Computed values

r2SCAN meta-GGA gives the (0001) surface of hexagonal RbMo₃Se₃ (rubidium molybdenum selenide) [P6₃/m, #176] (t_film = 8.9 Å) a surface formation energy of 0.89 J/m2.